DFT results

Within MACE-MPA-0 (machine-learned potential), Ni5Al2In (Cmmm, #65) is found to have an energy of mixing from Ni5Al3 and Ni5In3 in the Cmmm structure of 44.63 meV/atom.